Crystal, Case, Functional, Remark, Result
non-crystalline Ga-Zn oxide of metal composition Ga:Zn = 5:1, "O atom (bonded to 3 Ga; 3.02 Å from the defect) at an O vacancy (charge 0; the missing O was bonded to 3 Ga; nearest metals Ga at 1.5 Å, Ga at 1.6 Å, Ga at 2.2 Å, Ga at 3.4 Å and Ga at 3.7 Å)", HSE06 on r2SCAN geometries, such values missed their lab check; a learned potential made the glass, ¹⁷O C_Q 5.00 MHz
amorphous In-Ga-Zn oxide (In:Ga:Zn = 5:1:6), "O atom (bonded to 2 In and 2 Zn; 2.84 Å from the defect) at an O vacancy (charge +2; the missing O was bonded to 2 In and 1 Ga; nearest metals In at 2.2 Å, Ga at 2.5 Å, Zn at 3.2 Å, Zn at 3.3 Å and In at 3.3 Å)", r2SCAN, such values missed their lab check; a learned potential made the glass; includes a lasting rearrangement of the glass, ¹⁷O C_Q 3.02 MHz; quadrupolar asymmetry 0.85
amorphous In-Ga-Zn oxide (In:Ga:Zn = 2:1:3), "O atom (bonded to 2 In and 2 Zn; 3.20 Å from the defect) at interstitial H (charge -1; as H on metal; nearest metals Zn at 1.6 Å, Zn at 1.9 Å, Zn at 2.8 Å, Zn at 3.0 Å and In at 3.1 Å)", r2SCAN, such values missed their lab check; a learned potential made the glass; the structure isn't a minimum in HSE06; usually not the lowest form at this charge, ¹⁷O C_Q -2.38 MHz; quadrupolar asymmetry 0.40
amorphous InGaZnO4 generated with a cooling rate of 3 K/ps, "O atom (bonded to 1 In, 2 Ga and 1 Zn; 3.07 Å from the defect) at an O vacancy holding one H (charge +1; as H on metal; the missing O was bonded to 3 In and 1 Zn; nearest metals In at 2.1 Å, In at 2.1 Å, In at 2.5 Å, Zn at 2.7 Å and Ga at 3.1 Å)", r2SCAN, such values missed their lab check; a learned potential made the glass, ¹⁷O C_Q -2.48 MHz; quadrupolar asymmetry 0.83
amorphous In-Zn oxide (In:Zn = 1:3), "O atom (bonded to 1 In and 3 Zn; 2.99 Å from the defect) at interstitial H (charge -1; as a hydroxyl; nearest metals In at 2.3 Å, Zn at 2.4 Å, Zn at 2.6 Å, In at 2.7 Å and Zn at 2.7 Å)", LAK on r2SCAN geometries, "such values missed their lab check; a learned potential made the glass; it may ionize in a larger cell; metals trap two of the electrons, and in HSE06 such forms are almost never as stable as charge +1; the sign means little, as η is near 1", ¹⁷O C_Q 3.19 MHz
non-crystalline In-Ga oxide of metal composition In:Ga = 1:5, "O atom (bonded to 3 Ga; 3.61 Å from the defect) at an O vacancy holding one H (charge -1; as H on metal; the missing O was bonded to 3 Ga; nearest metals Ga at 1.9 Å, Ga at 2.0 Å, Ga at 2.6 Å, Ga at 3.2 Å and Ga at 3.4 Å)", r2SCAN, "such values missed their lab check; a learned potential made the glass; metals trap two of the electrons, and in HSE06 such forms are almost never as stable as charge +1", ¹⁷O C_Q 4.31 MHz; quadrupolar asymmetry 0.51
amorphous In-Ga-Zn oxide (In:Ga:Zn = 2:3:1), "O atom (bonded to 3 In and 1 Ga; 2.49 Å from the defect) at interstitial H (charge -1; as H on metal; nearest metals In at 1.8 Å, In at 2.1 Å, Ga at 2.9 Å, In at 3.0 Å and Ga at 3.4 Å)", LAK on r2SCAN geometries, such values missed their lab check; a learned potential made the glass; usually not the lowest form at this charge, ¹⁷O C_Q -2.38 MHz
amorphous In-Ga-Zn oxide (In:Ga:Zn = 4:2:3), "O atom (bonded to 1 In and 2 Ga at 1.84 to 2.21 Å), defect-free, quenched sample 1", r2SCAN, such values missed their lab check; a learned potential made the glass, ¹⁷O C_Q -4.77 MHz; quadrupolar asymmetry 0.68
non-crystalline In-Zn oxide of metal composition In:Zn = 2:1, "O atom (bonded to 2 In and 2 Zn; 3.87 Å from the defect) at an O vacancy holding one H (charge +1; as H on metal; the missing O was bonded to 3 In and 1 Zn; nearest metals Zn at 2.2 Å, In at 2.2 Å, In at 2.3 Å, In at 2.3 Å and Zn at 3.4 Å)", LAK on r2SCAN geometries, such values missed their lab check; a learned potential made the glass, ¹⁷O C_Q 1.81 MHz
amorphous Ga-Zn oxide (Ga:Zn = 1:5), "O atom (bonded to 4 Zn; 3.51 Å from the defect) at an O vacancy holding one H (charge +1; as H on metal; the missing O was bonded to 4 Zn; nearest metals Zn at 1.7 Å, Zn at 2.1 Å, Zn at 2.8 Å, Zn at 3.2 Å and Zn at 3.6 Å)", r2SCAN, such values missed their lab check; a learned potential made the glass; includes a lasting rearrangement of the glass, ¹⁷O C_Q -2.85 MHz; quadrupolar asymmetry 0.47
non-crystalline In-Ga oxide of metal composition In:Ga = 2:1, "O atom (bonded to 3 In and 1 Ga; to 4 In and 1 Ga without the defect; 2.87 Å from the defect) at an O vacancy holding two H (charge +2; as one H on metal and a hydroxyl; the missing O was bonded to 4 In; nearest metals In at 2.1 Å, In at 2.2 Å, In at 2.3 Å, In at 2.6 Å and In at 3.6 Å)", HSE06 on r2SCAN geometries, such values missed their lab check; a learned potential made the glass, ¹⁷O C_Q 0.89 MHz
amorphous Ga2O3, "O atom (bonded to 3 Ga at 1.81 to 1.91 Å), defect-free, quenched sample 1", LAK on r2SCAN geometries, such values missed their lab check; a learned potential made the glass, ¹⁷O C_Q 5.28 MHz
amorphous indium gallium zinc oxide with an atomic ratio of In:Ga:Zn = 1:3:2, "O atom (bonded to 2 Ga and 1 Zn at 1.84 to 1.96 Å), defect-free, quenched sample 1", r2SCAN with semicore states, "such values missed their lab check; a learned potential made the glass; the sign means little, as η is near 1", ¹⁷O C_Q -2.50 MHz
amorphous indium gallium zinc oxide with an atomic ratio of In:Ga:Zn = 1:2:1, "O atom (bonded to 2 In and 1 Ga; 3.99 Å from the defect) at an O vacancy (charge +2; the missing O was bonded to 1 In and 2 Ga; nearest metals Ga at 2.0 Å, In at 2.4 Å, Ga at 2.6 Å, Zn at 2.6 Å and In at 3.2 Å)", LAK on r2SCAN geometries, such values missed their lab check; a learned potential made the glass; includes a lasting rearrangement of the glass, ¹⁷O C_Q 5.18 MHz
non-crystalline In-Ga oxide of metal composition In:Ga = 3:1, "O atom (bonded to 3 In; 2.04 Å from the defect) at interstitial H (charge -1; as a hydroxyl; nearest metals In at 2.6 Å, In at 2.7 Å, In at 2.8 Å, In at 2.9 Å and In at 3.1 Å)", HSE06 on r2SCAN geometries, "such values missed their lab check; a learned potential made the glass; it may ionize in a larger cell; metals trap two of the electrons, and in HSE06 such forms are almost never as stable as charge +1", ¹⁷O C_Q 4.04 MHz
amorphous Ga-Zn oxide (Ga:Zn = 1:2), "O atom (bonded to 4 Zn; 3.11 Å from the defect) at an O vacancy (charge +2; the missing O was bonded to 4 Zn; nearest metals Zn at 2.1 Å, Zn at 2.4 Å, Zn at 2.5 Å, Zn at 2.9 Å and Ga at 3.0 Å)", LAK on r2SCAN geometries, "such values missed their lab check; a learned potential made the glass; includes a lasting rearrangement of the glass; the sign means little, as η is near 1", ¹⁷O C_Q -2.28 MHz